Calculated properties

Formula  Symmetry  System  Method  Result
KIn2Cu3P2  R-3m, no. 166  using the KNa2Cu3P2 cell parameters  WC  average DOS within approximately ±0.2 eV of the Fermi level 0.409 states/eV per atom
Ti2MoNi  P4/mmm, no. 123  -  r²SCAN  average DOS within approximately ±0.2 eV of the Fermi level 0.887 states/eV per atom; mean carrier speed at the Fermi energy 3.153 10⁵ m/s; direction-averaged ω_p 4.610 eV; ω_p (basal plane) 4.897 eV; Drude plasma frequency for light polarized along c 3.974 eV; product of resistivity and electron mean free path, averaged over directions 9.280 10⁻¹⁶ Ω m²
epsilon-Ag3Sn  Pmmn, no. 59  ε_biax = +2% in the (001) plane  LAK  average DOS within approximately ±0.2 eV of the Fermi level 0.236 states/eV per atom
MnP-type PtGe  Pnma  -0.75% biaxial strain in the (100) plane  DFT-LDA  average DOS within approximately ±0.2 eV of the Fermi level 0.249 states/eV per atom
Au2AgZn  P4/mmm, no. 123  external pressure of 16 GPa  r2SCAN+SOC  average DOS within approximately ±0.2 eV of the Fermi level 0.249 states/eV per atom; mean carrier speed at the Fermi energy 11.98 10⁵ m/s
TiTaWCu  F-43m  -  GGA-PBEsol  average DOS within approximately ±0.2 eV of the Fermi level 0.899 states/eV per atom; mean carrier speed at the Fermi energy 3.364 10⁵ m/s; Voigt–Reuss–Hill shear modulus 65.59 GPa; Young's modulus E in the Hill approximation 177.4 GPa; C11 256.5 GPa; C12 172.4 GPa
Nb4Ru3Al  P4/mmm  -  GGA-PBEsol  average DOS within approximately ±0.2 eV of the Fermi level 1.071 states/eV per atom; Voigt–Reuss–Hill shear modulus 60.19 GPa; Young's modulus E in the Hill approximation 164.0 GPa; C11 300.8 GPa; C12 126.1 GPa; C13 167.2 GPa
Cu2Al  C2/m  -  r2SCAN+SOC  average DOS within approximately ±0.2 eV of the Fermi level 0.240 states/eV per atom